Calculations on Gd3BiO3(100) grown on SiS2(010) with r2SCAN+rVV10 yield a separation work of 0.39 J/m^2, a minimum distance across the interface d_min of 2.94 Å and a dipole-induced potential shift at the interface of -0.60 eV. Calculations on CoPt(101) grown on Ru(0001) with r2SCAN+rVV10 yield a separation work of 5.00 J/m^2, a minimum distance across the interface d_min of 2.63 Å and a Φ(CoPt) − Φ(Ru) of -0.06 eV.